DFT results

AuGaS2 [I-42m] by DFT (PBEsol) => orientationally averaged electronic relative permittivity εr,∞ 7.000, long-wavelength refractive index n∞ averaged over polarisation directions 2.646, optical anisotropy Δn (ne − no) -0.111
Ba2SrAs2 [P-3m1] by DFT (r2SCAN) => cell volume per atom 36.6 Å³ per atom
CuGa3As2Te2 [P-4m2], +1% biaxial strain in the (110) plane by PET-OMat-S+D3(BJ) (machine-learned potential) (remark: without LO-TO splitting) => ω_max(Γ) 254 cm^-1
TaTiPd2 [P4mm] by hybrid DFT (HSE06) => density of electronic states g(E) within roughly 0.2 eV on either side of the Fermi level 0.352 states/eV per atom, mean Fermi velocity ⟨vF⟩ 4.860 10⁵ m/s
Fe2Rh [Fd-3m, no. 227] by HISS => computed energy band gap 0.00 eV
MoRu4Co [R3], +0.8% biaxial strain in the (0001) plane by PET-OMat-S (machine-learned potential) => lowest ω_opt(Γ) (< 0 if imaginary) 145.6 cm^-1
Li2YSbTe4 [P2/m] by rMGGAC => harmonic average of the effective mass of holes over crystal directions 0.253 m₀
SnSi3 [P-4m2] by DFT (r2SCAN) => cell volume per atom 23.4 Å³ per atom